Task: estimate the optB86b-vdW result for a bilayer of boron phosphide on MoSSe (S-Mo-Se from the bottom) midway between AbA Bc and AbA Ca stacking (sites lettered from the bottom, anions in capitals, strained to a common lattice) (remark: not checked against measurements; sensitive to the choice of valence shells).
Answer: energy relative to AbA Bc stacking 29.77 meV per unit cell and interlayer spacing between the facing atomic planes 3.540 Å